First-principles data

We ran GGA-PBE on a neutral N vacancy (next to 1 Ta and 5 W) in TaW3N4 [C2] (24-atom cell, from the pure elements) and found that its formation energy is 0.28 eV.